{"compound": "amorphous InGaZnO4 of low density (4.75 g/cm³)", "system": "Zn atom (bonded to 4 O; 3.24 Å from the defect) at interstitial H (charge -1; as a hydroxyl; nearest metals Zn at 2.6 Å, In at 2.7 Å, Ga at 2.7 Å, Zn at 2.8 Å and Ga at 2.9 Å)", "method": "LAK on r2SCAN geometries", "remark": "such values missed their lab check; a learned potential made the glass; metals trap two of the electrons, and in HSE06 such forms are almost never as stable as charge +1; includes a lasting rearrangement of the glass", "⁶⁷Zn quadrupolar coupling constant C_Q [MHz]": 30.5}